At the PBEsol level, Al3 Ir1 (#194) shows an average volume per atom of 15 Å³/atom.
At the r²SCAN level, Ru1 Tm2 (#140) shows an average volume per atom of 23 Å³/atom.